With HSE12s, we obtain for CuPt-ordered GaAlAs2 (space group R3m) (+1.5% biaxial strain in the (0001) plane) a theoretical band gap of 1.50 eV.

Calculations on TiNbAl₆ (space group C2/m) with PBEsol yield a compression modulus of 122 GPa.

With r2SCAN, we obtain for SrV₂O₆ (space group C2/m) a lowest ω_opt(Γ) (< 0 if imaginary) of 86.66 cm⁻¹, a mean electronic dielectric constant ε∞ of 4.553 and a zero-frequency electronic refractive index (directional average) of 2.134.

With HISS+SOC, we obtain for VAu₃Cu₂ (space group P4/mmm) (remark: not the ground state; doubtful) an average volume per atom of 14.9 Å^3/atom.

Calculations on Mg₂Mn₂S₃Te (space group Pm) with PBEsol yield an average volume per atom of 20.0 Å^3/atom.

With r2SCAN, we obtain for Cr₂Ni (space group Fd3̄m) (remark: without LO-TO splitting) a highest-frequency Γ mode without LO–TO splitting of 324 cm⁻¹.

With vdW-DF3-opt1, we obtain for LaAgCu₄ (space group F4̄3m) an average volume per atom of 15.6 Å^3/atom.

Calculations on Rb₂HgZnF₆ (space group Fm3̄m) with PBEsol yield an average volume per atom of 16.1 Å^3/atom.

With r2SCAN, we obtain for BaCa₄Te₅ (space group C2/m) (biaxially strained by -1.5% in the (001) plane) a theoretical minimum direct energy gap of 2.390 eV.

With Stillinger-Weber (force field), we obtain for Zn₄Hg₂Se₂TeS₃ (space group C2) (remark: without LO-TO splitting) a highest-frequency Γ mode without LO–TO splitting of 428 cm⁻¹.

With r2SCAN, we obtain for ScCu₄Cd (space group F4̄3m) (biaxially strained by -1.2% in the (110) plane) an average volume per atom of 14.0 Å^3/atom.

Calculations on SbOCl (space group P4/nmm) with rev-vdW-DF2 yield a theoretical minimum direct energy gap of 2.494 eV.